When C$_4$S$_6$ (space group P2$_1$/c) (-3% (010) biaxial strain) is calculated with HSE06+D3, the longest distance from S to its first shell of neighbours is 1.722 Å and the strain normal to the (010) plane is 3.812 %.
When HfZr$_2$S$_3$Te$_3$ (space group Cm) (-2.4% (001) biaxial strain) is calculated with r2SCAN+D3(BJ), the longest distance from S to its first shell of neighbours is 2.574 Å and the strain normal to the (001) plane is 1.353 %.
We ran r2SCAN+D3(BJ) on C$_3$S$_8$ (space group P-1) and found that its longest distance from S to its first shell of neighbours is 2.068 Å.
When C20H8S2 (space group P21/c) (at 4 GPa) is calculated with HSE06+D3, the longest distance from S to its first shell of neighbours is 1.750 Å and the change in volume is -17.06 %.